crystal  space group  system  method  remark  result  measured
TaSbO4F2  P-1, triclinic  -  HSE06 hybrid DFT  -  computed VBM–CBM gap 5.15 eV  -
Ni5Al4Ge2  P-3m1, trigonal  -  r2SCAN meta-GGA  -  density ρ 6.53 g cm⁻³; decomposition energy (negative if stable) 51 meV atom⁻¹; cohesive energy 4.61 eV atom⁻¹; electronic DOS g(E_F) 0.26 per eV per atom  -
Ag15Al7Cm[BO3(OH)](BO4)7  P1, triclinic  -  r2SCAN meta-GGA  -  density ρ 6.30 g cm⁻³; decomposition energy (negative if stable) 97 meV atom⁻¹; cohesive energy 5.23 eV atom⁻¹  -
Li2Ta5Os3Ir3Al2Sn3  C2, monoclinic  (22-3) facet  r2SCAN meta-GGA  may be polar  surface energy per unit area 2.20 J/m²  -
ordered Hf0.5Ti0.5O2  P2/c, monoclinic  -  r2SCAN meta-GGA  -  computed E_g^dir 3.68 eV  -
Mg8Bi7  P-3m1, trigonal  (0001) facet  r2SCAN+rVV10  -  surface energy per unit area 0.29 J/m²  -
Sr13Nd3Al8Ta8O48  P1, triclinic  -  r2SCAN meta-GGA  4f levels left out  computed VBM–CBM gap 0.15 eV  -
Ir3PtSn4  Pmna  -  r2SCAN meta-GGA  -  shear modulus μ 60 GPa; tensile modulus 160 GPa  -
CaAcGe3  Cmcm, orthorhombic  -  r2SCAN meta-GGA  -  bulk modulus K 59 GPa  -
Cs2Y2S3  R-3m, rhombohedral  -  rev-vdW-DF2  -  formation energy per atom -1.71 eV atom⁻¹  -
ZrGaAl2  P4/mmm, tetragonal  (212) facet  DFT (PBEsol)  -  WF 4.19 eV  -
Sr12PbBi5PtSc5O36  P1, triclinic  (110) facet  r2SCAN meta-GGA  may be polar  surface energy per unit area 1.25 J/m²  -
Hg2Cd5Zn2Te3Se6  C2, monoclinic  -  r2SCAN+rVV10  -  formation energy per atom -0.57 eV atom⁻¹  -
Mo2AlB2  Pmmn  (001) surface  r2SCAN meta-GGA  -  surface energy per unit area 1.88 J/m²  -
MgScReN4  P4122  -  HSE06 hybrid DFT  -  computed E_g^dir 2.71 eV; computed band gap including spin-orbit coupling 2.70 eV  -
MgIn10Se10S6  Cm  -  r2SCAN meta-GGA  -  formation energy per atom -0.76 eV atom⁻¹  -
FeSi-type ruthenium monosilicide  -  -  r2SCAN meta-GGA  -  shear modulus μ 114 GPa; tensile modulus 291 GPa  -
YVO4  I41/amd  -  HSE06 hybrid DFT  -  total magnetic moment per atom 0.00 μ_B/atom  -
NiAs-type titanium monoarsenide  -  (10-10) facet  r2SCAN meta-GGA  on (10−10), N next to Ti, H to As  final-state energy for NH3 dissociation onto adjacent sites (r2SCAN) -1.35 eV  -
Ti3Re2AuHg  Cmmm  -  r2SCAN meta-GGA  -  computed VBM–CBM gap 0.00 eV  -
Ba2TaSbP2  Pnma, orthorhombic  (103) facet  r2SCAN+rVV10  -  surface energy per unit area 0.73 J/m²  -
pyrite-type magnesium dioxide  -  (100) facet  r2SCAN+rVV10  -  surface energy per unit area 1.21 J/m²  -
Ba2Bi  I4/mmm, tetragonal  -  DFT (PBEsol)  -  shear modulus μ 14 GPa; tensile modulus 36 GPa  -
Zr2Mn2FeAl  Cmcm  (112) surface  r2SCAN meta-GGA  -  WF 3.51 eV  -
ordered Mg0.75Hg0.25Se  Pm-3m, cubic  -  r2SCAN+rVV10  -  formation energy per atom -1.10 eV atom⁻¹  -
Ru2TiSi  Fm-3m, cubic  -  r2SCAN meta-GGA  -  bulk modulus K 266 GPa  -
titanium(IV) oxide  Pbca, orthorhombic  (411) facet  r2SCAN meta-GGA  -  valence band maximum below the vacuum level 7.46 eV  TiO2 (phase not stated): ionisation energy = 7.3 eV
Cs4LiAg3Te2S2  P2  -  HSE06+D3  -  computed E_g^dir 2.19 eV; computed band gap including spin-orbit coupling 1.99 eV; density ρ 5.62 g cm⁻³; decomposition energy (negative if stable) 46 meV atom⁻¹  -
LiSrLa3ZnSb2O12  P1  -  r2SCAN meta-GGA  -  density ρ 6.54 g cm⁻³; decomposition energy (negative if stable) 0 meV atom⁻¹; cohesive energy 5.50 eV atom⁻¹  -
Zr2IrAl3  R-3m, rhombohedral  (21-31) facet  r2SCAN meta-GGA  -  WF 3.80 eV  -
α-zirconium  P6_3/mmc, hexagonal  (11-23) facet  r2SCAN meta-GGA  -  surface energy per unit area 1.93 J/m²  Zr (α (hcp), P63/mmc): mean surface energy = 1.9 J/m²
Sr3Sn2Se5  P-1, triclinic  neutral vacancy on the Se sublattice (V_{Se})  r2SCAN+rVV10  -  vacancy-induced change in total magnetic moment 0.00 μB  -